amorphous InGaZnO4 of low density (5.24 g/cm³), Zn atom (neighbours O at 1.94, 1.95, 1.98 and 2.17 Å; nearest metal In at 3.10 Å; 2.6 Å from the defect) at interstitial H (charge +1; as a hydroxyl; nearest metals Ga at 2.5 Å, Ga at 2.6 Å, Zn at 2.6 Å, In at 2.7 Å and Ga at 2.9 Å) by HSE06 ΔSCF on r2SCAN geometries (remark: not checked against measurements; a learned potential made the glass; without the cell's charged background, about 0.2 eV higher per unit of positive charge) → Zn 2p chemical shift in binding energy, referenced to the average of all Zn sites in the defect-free film 0.47 eV